We ran DFT-r2SCAN on an O atom (bonded to 1 In and 2 Ga; 2.77 Å from the defect) at interstitial H (charge -1; as H on metal; nearest metals In at 1.9 Å, In at 1.9 Å, Zn at 3.0 Å, Ga at 3.3 Å and In at 3.4 Å) in amorphous In-Ga-Zn oxide (In:Ga:Zn = 2:2:1) (remark: not checked against measurements; a learned potential made the glass; usually not the lowest form at this charge; without the cell's charged background, about 0.2 eV higher per unit of positive charge; with the core hole its sign may differ) and found that its initial-state chemical shift of the O 1s binding energy from its mean in the defect-free film is 0.24 eV and its O 1s binding energy shift in the initial-state approximation, relative to the same atom without the defect is -0.21 eV. We ran DFT-r2SCAN on an O atom (bonded to 2 In and 1 Ga; 2.72 Å from the defect) at interstitial H (charge -1; as H on metal; nearest metals In at 1.8 Å, Ga at 2.3 Å, Ga at 2.9 Å, In at 3.0 Å and Ga at 3.2 Å) in amorphous In-Ga-O with In:Ga = 1:1 (remark: not checked against measurements; a learned potential made the glass; usually not the lowest form at this charge; without the cell's charged background, about 0.2 eV higher per unit of positive charge; with the core hole its sign may differ) and found that its initial-state chemical shift of the O 1s binding energy from its mean in the defect-free film is -0.01 eV and its O 1s binding energy shift in the initial-state approximation, relative to the same atom without the defect is -0.40 eV. When an O atom (bonded to 1 In and 2 Ga; 3.17 Å from the defect) at interstitial H (charge +1; as a hydroxyl; nearest metals In at 2.5 Å, Zn at 2.5 Å, In at 2.7 Å, In at 2.7 Å and Zn at 2.7 Å) in amorphous multicomponent oxide with In, Ga and Zn cations in a mole ratio of 1:1:2 is calculated with DFT-r2SCAN (remark: not checked against measurements; a learned potential made the glass; without the cell's charged background, about 0.2 eV higher per unit of positive charge; with the core hole its sign may differ), the initial-state chemical shift of the O 1s binding energy from its mean in the defect-free film is 0.15 eV and the O 1s binding energy shift in the initial-state approximation, relative to the same atom without the defect is 0.08 eV. We ran DFT-r2SCAN on an O atom (bonded to 2 In and 1 Ga; 3.36 Å from the defect) at interstitial H (charge -1; as a hydroxyl; nearest metals Ga at 2.4 Å, Zn at 2.5 Å, Ga at 3.1 Å, Ga at 3.6 Å and Zn at 3.6 Å) in amorphous InGaZnO4 of low density (5.24 g/cm³) (remark: not checked against measurements; a learned potential made the glass; it may ionize in a larger cell; metals trap two of the electrons, and in HSE06 such forms are almost never as stable as charge +1; includes a lasting rearrangement of the glass; without the cell's charged background, about 0.2 eV higher per unit of positive charge; with the core hole its sign may differ) and found that its initial-state chemical shift of the O 1s binding energy from its mean in the defect-free film is -0.05 eV and its O 1s binding energy shift in the initial-state approximation, relative to the same atom without the defect is -0.01 eV. We ran DFT-r2SCAN on an O atom (neighbours Ga at 1.80 Å (which has 4 O), Ga at 1.82 Å (4 O), Zn at 1.96 Å (4 O)) in amorphous Ga-Zn-O with Ga:Zn = 1:5 (defect-free, quenched sample 1) (remark: not checked against measurements; a learned potential made the glass) and found that its initial-state chemical shift of the O 1s binding energy from its mean in the defect-free film is 0.20 eV. We ran DFT-r2SCAN on an O atom (bonded to 1 In and 2 Ga; 2.88 Å from the defect) at interstitial H (charge -1; as H on metal; nearest metals In at 1.8 Å, Ga at 2.1 Å, Ga at 3.1 Å, Ga at 3.4 Å and Ga at 3.7 Å) in amorphous In-Ga oxide (In:Ga = 1:2) (remark: not checked against measurements; a learned potential made the glass; usually not the lowest form at this charge; without the cell's charged background, about 0.2 eV higher per unit of positive charge; with the core hole its sign may differ) and found that its initial-state chemical shift of the O 1s binding energy from its mean in the defect-free film is -0.22 eV and its O 1s binding energy shift in the initial-state approximation, relative to the same atom without the defect is -0.46 eV. When an O atom (bonded to 1 Ga and 2 Zn; 2.71 Å from the defect) at interstitial H (charge +1; as a hydroxyl; nearest metals Zn at 2.2 Å, Zn at 2.4 Å, Ga at 2.4 Å, Zn at 2.5 Å and Zn at 2.5 Å) in amorphous multicomponent oxide with In, Ga and Zn cations in a mole ratio of 1:3:2 is calculated with DFT-r2SCAN (remark: not checked against measurements; a learned potential made the glass; without the cell's charged background, about 0.2 eV higher per unit of positive charge; with the core hole its sign may differ), the initial-state chemical shift of the O 1s binding energy from its mean in the defect-free film is -0.02 eV and the O 1s binding energy shift in the initial-state approximation, relative to the same atom without the defect is 0.12 eV. We ran DFT-r2SCAN on an O atom (bonded to 2 In and 1 Ga; 3.69 Å from the defect) at interstitial H (charge +1; as a hydroxyl; nearest metals Zn at 2.4 Å, In at 2.5 Å, In at 2.6 Å, In at 2.7 Å and In at 2.7 Å) in amorphous In-Ga-Zn oxide (In:Ga:Zn = 4:1:1) (remark: not checked against measurements; a learned potential made the glass; without the cell's charged background, about 0.2 eV higher per unit of positive charge; with the core hole its sign may differ) and found that its initial-state chemical shift of the O 1s binding energy from its mean in the defect-free film is 0.54 eV and its O 1s binding energy shift in the initial-state approximation, relative to the same atom without the defect is 0.51 eV. We ran DFT-r2SCAN on an O atom (bonded to 3 Ga; 3.51 Å from the defect) at interstitial H (charge -1; as a hydroxyl; nearest metals Zn at 2.3 Å, Ga at 2.4 Å, Zn at 2.9 Å, In at 2.9 Å and Ga at 3.0 Å) in amorphous multicomponent oxide with In, Ga and Zn cations in a mole ratio of 1:2:1 (remark: not checked against measurements; a learned potential made the glass; metals trap two of the electrons, and in HSE06 such forms are almost never as stable as charge +1; includes a lasting rearrangement of the glass; without the cell's charged background, about 0.2 eV higher per unit of positive charge; with the core hole its sign may differ) and found that its initial-state chemical shift of the O 1s binding energy from its mean in the defect-free film is 0.42 eV and its O 1s binding energy shift in the initial-state approximation, relative to the same atom without the defect is 0.28 eV. When an O atom (bonded to 4 In; 3.63 Å from the defect) at interstitial H (charge +1; as a hydroxyl; nearest metals In at 2.7 Å, In at 2.7 Å, In at 2.8 Å, In at 3.1 Å and In at 3.3 Å) in amorphous-phase In2O3 is calculated with DFT-r2SCAN (remark: not checked against measurements; a learned potential made the glass; includes a lasting rearrangement of the glass; without the cell's charged background, about 0.2 eV higher per unit of positive charge; with the core hole its sign may differ), the initial-state chemical shift of the O 1s binding energy from its mean in the defect-free film is -0.24 eV and the O 1s binding energy shift in the initial-state approximation, relative to the same atom without the defect is -0.03 eV. We ran DFT-r2SCAN on an O atom (bonded to 2 In and 1 Zn; 4.00 Å from the defect) at interstitial H (charge -1; as a hydroxyl; nearest metals In at 2.3 Å, Zn at 2.5 Å, In at 2.6 Å, Zn at 2.8 Å and In at 2.9 Å) in amorphous multicomponent oxide with In, Ga and Zn cations in a mole ratio of 4:2:3 (remark: not checked against measurements; a learned potential made the glass; metals trap two of the electrons, and in HSE06 such forms are almost never as stable as charge +1; includes a lasting rearrangement of the glass; without the cell's charged background, about 0.2 eV higher per unit of positive charge; with the core hole its sign may differ) and found that its initial-state chemical shift of the O 1s binding energy from its mean in the defect-free film is -0.62 eV and its O 1s binding energy shift in the initial-state approximation, relative to the same atom without the defect is -0.45 eV. We ran DFT-r2SCAN on an O atom (bonded to 2 In and 2 Ga; 3.49 Å from the defect) at an O vacancy (charge 0; the missing O was bonded to 3 In; nearest metals In at 1.9 Å, In at 1.9 Å, In at 2.0 Å, Ga at 3.5 Å and In at 3.8 Å) in amorphous multicomponent oxide with In, Ga and Zn cations in a mole ratio of 3:1:1 (remark: not checked against measurements; a learned potential made the glass; with the core hole its sign may differ) and found that its initial-state chemical shift of the O 1s binding energy from its mean in the defect-free film is 0.35 eV and its O 1s binding energy shift in the initial-state approximation, relative to the same atom without the defect is -0.01 eV.